| Compound | Symmetry | Method | Result |
|---|---|---|---|
| YFeRuP2 | I-4m2 | DFT (r2SCAN) | n(P 3p) per atom summed over filled states 3.5; occupied P 3p band center relative to the Fermi level -5.38 eV |
| Pr3NiGa10 | Pmmm | DFT (r2SCAN) | n(Ga 4p) per atom summed over filled states 2.2; occupied Ga 4p band center relative to the Fermi level -3.27 eV |
| monoclinic Ca3LaMn4O12 | Pm | r2SCAN+U | n(O 2p) per atom summed over filled states 5.0; occupied O 2p band center relative to the Fermi level -3.46 eV |
| cubic AgAlCr4S8 | F-43m | DFT (r2SCAN) | n(Ag 4d) per atom summed over filled states 9.7; occupied Ag 4d band center relative to the valence band maximum -3.31 eV; n(Al 3p) per atom summed over filled states 1.6; n(Cr 3d) per atom summed over filled states 4.7; occupied Cr 3d band center relative to the valence band maximum -2.04 eV; n(S 3p) per atom summed over filled states 4.7 |
| hexagonal Al3Ge2PdY3 | P-62m | DFT (r2SCAN) | n(Y 4d) per atom summed over filled states 2.2; occupied Y 4d band center relative to the Fermi level -2.67 eV; n(Pd 4d) per atom summed over filled states 9.2; occupied Pd 4d band center relative to the Fermi level -4.24 eV; n(Al 3p) per atom summed over filled states 2.2; occupied Al 3p band center relative to the Fermi level -3.51 eV |
| orthorhombic FeInS3U | Cmcm | DFT (r2SCAN) | n(Fe 3d) per atom summed over filled states 6.5; occupied Fe 3d band center relative to the Fermi level -3.31 eV; n(In 5s) per atom summed over filled states 1.9; occupied In 5s band center relative to the Fermi level -3.73 eV; n(In 5p) per atom summed over filled states 0.9; n(U 6d) per atom summed over filled states 2.6 |
| orthorhombic B2Ni5O10Zr | Pmc2_1 | r2SCAN+U | n(Ni 3d) per atom summed over filled states 8.2; occupied Ni 3d band center relative to the valence band maximum -3.55 eV; n(Zr 4d) per atom summed over filled states 1.8; occupied Zr 4d band center relative to the valence band maximum -6.02 eV; n(B 2p) per atom summed over filled states 1.0; occupied B 2p band center relative to the valence band maximum -6.53 eV |
| La2IrPdP2 | P-6m2 | DFT (r2SCAN) | n(La 5d) per atom summed over filled states 2.0; occupied La 5d band center relative to the Fermi level -2.82 eV; n(La 4f) per atom summed over filled states 0.2; occupied La 4f band center relative to the Fermi level -1.84 eV; n(Ir 5d) per atom summed over filled states 8.1; occupied Ir 5d band center relative to the Fermi level -2.59 eV |
| orthorhombic Pd6Pt6Sr | Immm | DFT (r2SCAN) | n(Pd 4d) per atom summed over filled states 9.3; occupied Pd 4d band center relative to the Fermi level -2.35 eV; n(Pt 5d) per atom summed over filled states 9.0; occupied Pt 5d band center relative to the Fermi level -3.26 eV |
| orthorhombic PoSe2Y2 | Immm | r2SCAN+rVV10 | n(Y 4d) per atom summed over filled states 1.8; n(Po 6p) per atom summed over filled states 4.6; occupied Po 6p band center relative to the valence band maximum -1.34 eV; n(Se 4p) per atom summed over filled states 4.7; occupied Se 4p band center relative to the valence band maximum -2.39 eV |
| FeNi2P | Pnma | DFT (r2SCAN) | n(Fe 3d) per atom summed over filled states 6.6; occupied Fe 3d band center relative to the Fermi level -3.21 eV; n(Ni 3d) per atom summed over filled states 8.9; occupied Ni 3d band center relative to the Fermi level -2.50 eV; n(P 3p) per atom summed over filled states 3.9; occupied P 3p band center relative to the Fermi level -6.07 eV |
| monoclinic Br6CsPuRb2 | P2_1/c | r2SCAN+U | n(Cs 5p) per atom summed over filled states 6.0; occupied Cs 5p band center relative to the valence band maximum -7.58 eV; n(Rb 4p) per atom summed over filled states 6.0; occupied Rb 4p band center relative to the valence band maximum -10.16 eV; n(Pu 6d) per atom summed over filled states 1.9; n(Pu 5f) per atom summed over filled states 5.2 |